DFT results

PBEsol ΔSCF on r2SCAN+rVV10 geometries predicts that a surface Hf atom (bonded to 6 O and H, and to C of the adsorbate; 1.6 Å below the adsorbate-free surface's top heavy atom) beside intact adsorbed HfCp2Me2 on monoclinic HfO$_2$($\bar{1}$11) hydroxylated to 2.3 bridged and 2.3 terminal OH groups/nm² (θ = 0.76 nm⁻²) (remark: its lab check passed, but had no case like this; less sure for a transition metal in a compound) has a Hf 4f7/2 binding energy shift relative to the substrate peak of 0.14 eV.